Al1 La1 Pt1 in Pnma, #62 by PET-OMAD-S (machine-learned potential) => formation energy -1.08 eV atom⁻¹
Hf2VPd9 in P4/mmm, neutral Pd-on-Hf antisite, 24-atom cell by DFT-r2SCAN => electronic density of states near the Fermi level (within about 0.4 eV) 0.599 states/eV per atom, spin polarization near the Fermi level 22.84 %, total spin moment m_s of the cell 2.707 μB, largest local magnetic moment (spin contribution) 1.730 μB
delafossite AgInO2 in R-3m, P substituting for In, 1 in 7 by DFT-HSE06 => calculated maximum gap around the Fermi energy 1.001 eV, calculated ε(lowest unoccupied) − ε(highest occupied) 0.000 eV [experiment: undoped AgInO2 (α, delafossite, R-3m): band gap = 1.9 eV]
CaPtZnAl2 in I4mm by DFT-r2SCAN => electronic density of states near the Fermi level (within about 0.4 eV) 0.450 states/eV per atom
Ga1 Mn1 O5 Sr2 in Ima2, #46, neutral interstitial gallium, 36-site supercell by DFT-HSE06 => electronic density of states near the Fermi level (within about 0.4 eV) 0.030 states/eV per atom, spin polarization near the Fermi level 100 %, total spin moment m_s of the cell 17 μB, largest local magnetic moment (spin contribution) 3.717 μB
Ga2 Pd1 Pt1 Zr2 in P-6m2, #187, neutral platinum-on-zirconium antisite defect, 36-site supercell by DFT-r2SCAN => average outward breathing displacement of the defect's nearest neighbours -0.071 angstrom, displacement d_max of the most displaced host atom 0.198 angstrom
Co1 La6 Pt1 Rh2 in R3, #146, silver dopant on a rhodium site (next to 1 Co and 6 La), 1 out of 8 by DFT-PBEsol => electronic density of states near the Fermi level (within about 0.4 eV) 0.776 states/eV per atom
Mo1 N4 Ti4 (101) in I4/m, #87, slab thickness = 10.7 Å by DFT-PBEsol => E_vac − E_F 3.02 eV
TiMoC in R3m, Nb substituting for Mo (site 2 of 2), 1 in 8 by DFT-r2SCAN => energy of substitution -0.32 eV
Ce1 Cu2 Li1 P2 in P-3m1, #164 by optPBE-vdW => electronic density of states near the Fermi level (within about 0.2 eV) 1.005 states/eV per atom, spin polarization near the Fermi level 84.65 %, largest local magnetic moment (spin contribution) 0.726 μB
Mg1 S1 Se2 Zn2 (100) in I-4m2, #119, slab thickness = 9.9 Å by DFT-PBEsol => surface energy 0.45 J/m2
triiron silicide (0001) in P6_3/mmc, #194, slab thickness = 8.1 Å by vdW-DF-C09 => net magnetic moment μ 1.34 Bohr magnetons per atom
As1 In4 N3 in P3m1, #156, neutral indium vacancy (site 2 of 4), relative to the pure elements, supercell of 32 atoms by optB88-vdW (remark: doubtful: it includes the strain energy of another functional's geometry) => formation energy 3.05 eV
Ti2W2Co3PtSi8 in C2/m by PET-OMat-S (machine-learned potential) => volume per atom 13.7 Å3/atom
Ba2 Ga4 Pt5 in Fmmm, #69, neutral platinum vacancy (site 2 of 3), relative to the pure elements, supercell of 33 atoms by DFT-HSE06 (remark: doubtful: it includes the strain energy of another functional's geometry) => formation energy 1.79 eV
Al1 Au1 Se2 in C2/m, #12 by HISS => calculated band gap E_g 2.20 eV